Calculated properties

## non-crystalline Ga-Zn oxide of metal composition Ga:Zn = 5:1, Ga atom (bonded to 4 O; 2.49 Å from the defect) at interstitial H (charge +1; as a hydroxyl; nearest metals Ga at 2.4 Å, Ga at 2.5 Å, Ga at 2.9 Å, Ga at 3.1 Å and Zn at 3.3 Å)
r²SCAN results
remark: not checked against measurements; a learned potential made the glass; without the cell's charged background, about 0.2 eV higher per unit of positive charge; with the core hole its sign may differ
initial-state chemical shift of the Ga 1s binding energy from its mean in the defect-free film: 0.35 eV
Ga 1s binding energy shift without final-state effects, relative to the same atom in the absence of the defect: 0.37 eV

## non-crystalline In2O3, O atom (bonded to 3 In; 3.40 Å from the defect) at an O vacancy (charge +2; the missing O was bonded to 3 In; nearest metals In at 2.0 Å, In at 2.1 Å, In at 2.2 Å, In at 3.4 Å and In at 3.6 Å)
HSE06 on r2SCAN geometries results
remark: such values missed their lab check; a learned potential made the glass
electric quadrupole coupling constant C_Q of the O-17 nucleus: 4.82 MHz

## m-ZrO2, Sr–vacancy complex (Sr_Zr–Va_O), charge +1, spin 1/2, on the O site with 3 Zr at a mean 2.09 Å, about C1 symmetry, nucleus: Sr with 7 O at 2.29 to 3.01 Å, part of the defect, 4.24 Å from the atom with the most spin
HSE06 results
remark: this charge is never the stable one; the isotropic part lacks core polarization
⁸⁷Sr hyperfine principal value A_1 (ordered by increasing magnitude): -1.72 MHz
intermediate-magnitude principal value of the ⁸⁷Sr hyperfine tensor: -1.73 MHz
⁸⁷Sr hyperfine principal component A_zz (largest in magnitude): -6.47 MHz

## 4H-SiC, C–Cl complex (C_Si–Cl_C), on the hexagonal site of C and the quasi-cubic site of Si, magnetic moment 0 μB at charge +3 and 1 μB at charge +2, metastable configuration at charge +2
DD-r2SCAN results
remark: such values missed their lab check
ΔE_rel at q = +3, initial geometry q = +2: 0.41 eV
S (q = +3, from the q = +2 geometry): 4.9
effective harmonic phonon energy of the q = +3 potential energy curve in the +3/+2 configuration coordinate diagram: 77 meV
ΔE_rel at q = +2, initial geometry q = +3: 0.38 eV
S (q = +2, from the q = +3 geometry): 4.7
effective harmonic phonon energy of the q = +2 potential energy curve in the +3/+2 configuration coordinate diagram: 73 meV

## AlN (hexagonal, P63mc) with 2.78% O occupancy on the N site (1.3×10²¹ cm⁻³), periodic neutral impurities, r2SCAN lattice of the undoped host, spin-orbit coupling neglected
r²SCAN results
remark: the same calculation in HSE06 missed its lab check
computed doped-minus-undoped band gap difference using the host-like band edges: -0.218 eV

## heavily zirconium-doped GaAs (F-43m, 1.4×10²¹ dopant atoms/cm³ on 6.25% of the gallium sites), periodic neutral impurities, r2SCAN lattice of the undoped host, spin-orbit coupling neglected
LAK on r2SCAN geometries results
remark: not checked against measurements
mean energy of the lowest minority-spin Zr d level in the conduction band above the valence band edge: 2.43 eV
bottom of the lowest-lying minority-spin zirconium d band in the conduction band above the valence-band edge: 1.86 eV
lowest minority-spin Zr d CB resonance, upper edge above E_v: 3.29 eV
lowest minority-spin CB Zr d level occupation: 0.0 %
Zr contribution to the lowest Zr d level in the conduction band, minority-spin channel: 42 %

## an N vacancy near the interface of SiO2 on GaN(1-100), 1.7 Å into the GaN from interface 1, at a site bonded to 4 Ga, Fermi level at the VBM of GaN, against N2 molecules
HSE06 results
remark: one site in one model; includes a wider rearrangement of the stack; not checked against measurements
defect formation energy in charge state +3: -0.63 eV
defect formation energy in charge state -1: 6.55 eV

## the gas-phase dissociative electron attachment e⁻ + SeH(NHtBu) → SeH⁻ + NHtBu
PBE0-D3(BJ)//ωB97X-D3(BJ) results
remark: not checked against measurements
thermodynamic energy threshold E_thr at 0 K: 0.11 eV

## clean (10-10)-oriented AlN surface, N atom (in C5H16NSi2; bonded to H and 2 Si, and to Al of the surface) of reacted SiMe3(NHSiMe3) (split into C5H16NSi2 (on Al and N) and CH3 (on Al)), surface coverage 0.59 nm⁻²
r2SCAN+rVV10 results
remark: other products may be lower
nitrogen–hydrogen bond length: 1.02 angstrom
length of the shortest nitrogen–silicon bond: 1.83 angstrom
largest bond length d(N–Si): 1.85 angstrom
interatomic distance of the N-Al bond (adsorbate to substrate): 1.99 angstrom
vertical offset Δz from the highest non-H atom of the pre-adsorption surface: 1.8 angstrom

## W(CO)6 adsorbed on bare wurtzite-phase ZnO(10-10), associative (non-dissociative) adsorption at 0.75 nm⁻²
RPBE-D3//r2SCAN+rVV10 results
remark: not checked against measurements
E_ad (negative values indicate attraction to the surface): -0.92 eV

## the reaction Al(CH3)3F* + WF5* → Al(CH3)2F* + W(CH3)F5* on W(110)
harmonic transition-state theory on r2SCAN+rVV10//rev-vdW-DF2 results
remark: the same calculation in rev-vdW-DF2 missed its lab check on barriers; a bond is so stretched that an adsorbate may be little more than its pieces; a lower path, on which other bonds change too, may exist; the path's real top is probably higher; only an estimate, as no saddle converged; further bonds break past the saddle
log10 k_b (s⁻¹ per site, unit coverages) at 300 °C: 7.9

## initially clean Al(111) with 7.3 O atoms added per nm², recoil ejection of Al from the surface, kick along the outward normal to Al, 8 Al-Al and 2 Al-O bonds to the surface, 0.70 Å below the highest atom, 0.83 nm² cell at 0 K
r²SCAN results
remark: this method missed its lab check on differences between elements' cohesive energies
ΔE for removal of neutral Al to infinity (all atoms frozen): 6.33 eV

## reactant complex of the gas-phase reaction MoH2Cp2 + SiCl(OSiH3)3 → MoHCp2Cl + SiH(OSiH3)3, singlet; second reactant: a molecular model of a chloride; surface modeled: silica
ωB97M-V//ωB97X-D3(BJ) results
remark: not checked against measurements
ΔH(298 K) relative to separated reactants: -34.6 kJ/mol

## Si0.5Ge0.5(100)-(2×1), with one Cl on each dimer atom, C atom (in C2H5Zn; bonded to 3 H and C) of reacted ZnEt2 (split into C2H5ClZn (with Cl from the slab, on Cl) and C2H5 (on Ge)), coverage 0.82 per nm²
r2SCAN ΔSCF on r2SCAN+rVV10 geometries results
remark: its lab check passed, but had no case like this; one random arrangement of the alloy; other products may be lower
C 1s BE (vs. E_vac of the adsorbate-free surface, one-point calibration to experiment): 289.93 eV

## bare Pd(111), surface Pd atom (bonded to H and 9 Pd; level with the adsorbate-free surface's top heavy atom; one of 3 alike) beside the adsorbed product of the step N2H4 → NHNH2* + H* (N2H4 dissociates at a bond to H), coverage 0.95 per nm²
r2SCAN on r2SCAN+rVV10 geometries results
remark: the product may have lower forms
ground-state q_Bader(Pd): 0.01 e
Bader atomic charge q(Pd) in the core-hole final state, hole charge counted: 0.20 e

## Bi adatom on Au(111)
transition-state theory on PBEsol with r2SCAN+rVV10's prefactor results
remark: the same calculation in r2SCAN+rVV10 missed its lab check on barriers
adatom hop rate per path along the easy diffusion direction at 25 °C: 3.2e+09 s⁻¹
adatom hop rate per path along the easy diffusion direction at 100 °C: 1.1e+10 s⁻¹
adatom hop rate per path along the easy diffusion direction at 250 °C: 4.8e+10 s⁻¹